Calculated properties

According to DFT (PBE), wurtzite zinc sulfide in P6₃mc (initially wurtzite) has a total energy with respect to the P63mc structure of 1.36 meV/atom.

At the PBE+D3(BJ) level, LuScCl6 in R3 shows a crystallographic density D_x of 3.346 g/cc, a mean nearest-neighbour distance of 2.505 angstrom, a unit cell dimension a of 6.491 angstrom, a lattice parameter c of 17.65 angstrom and an average distance from the Lu site to its 6 nearest neighbors of 2.588 angstrom.

According to DFT-LDA, HfMo₂ReS₈ in P3m1 has a magnetic moment per atom of 0.00 μB/atom.

According to DFT (PBEsol), zinc silicon nitride in R3m has a m_h* (harmonic average over directions) of 0.582 mₑ.

At the SCAN level, a freestanding sheet of GeSSe (biaxially strained in plane by +3%) (remark: doubtful) shows an ionization energy of 6.70 eV.

At the AM05 level, GeSi2 in Imm2 shows a theoretical minimum direct band gap of 0.986 eV.

At the PBE+D3(BJ) level, barium oxide in P4/nmm shows a theoretical E_g of 3.52 eV. As measured, BaO (Fm-3m) has a band gap of 4.2 eV (single crystal).

At the TPSS level, TiVCN in P3m1 (remark: doubtful: it includes the strain energy of another functional's geometry) shows a ΔH_f of -0.75 eV atom⁻¹.